First-principles data

| Crystal | Symmetry | Case | Theory | Result |
|---|---|---|---|---|
| orthorhombic titanium monosilicide | Pnma | Ca diffusion via vacancies, replacing silicon, paired with a silicon vacancy, with b < c < a | r2SCAN | QTAIM (Bader) net atomic charge of Ca at the saddle point 0.96 e; Ca magnetic moment at the saddle point 0 μ_B; defect relaxation volume in the saddle-point configuration 14.1 Å^3; nearest calcium-titanium distance at the transition state 2.31 Å |
| wurtzite gallium mononitride | P6_3mc | F dopant on a N site paired with a Ca dopant on a Ga site, charge -1, atom: Ca with 1 F at 2.14 Å and 3 N at 2.21 to 2.26 Å, part of the defect | r2SCAN | ground-state Bader charge of Ca 1.44 e |